BaW6Br11Cl3 in R3, (10-14) surface by DFT-r2SCAN → E_surf 0.18 J/m^2